With r²SCAN+rVV10, we obtain for WMoS2Se2 (Cm) (ε_biax = -1.5% in the (100) plane) an effective mass of electrons of 0.57 m0.